P substituting for Te in Pb4Se3Te (P4/mmm) (1 in 4) was studied in r2SCAN, where its ΔE_sub equals 1.4 eV.

Substitutional Sn on the Ga site in Zr4ZnGa (I422, #97) (site fraction 1/4) was studied in PET-OMAD-S (machine-learned potential), where its ΔE_sub equals 0.0 eV.